First-principles data

| formula | space group | case | theory | nearest-neighbour Ar–As distance, charge state +2 [Å] |
|---|---|---|---|---|
| ordered AlSb0.5As0.5 | P-4m2 | Ar at an interstitial site, an ordered alloy | r2SCAN+rVV10 | 2.79 |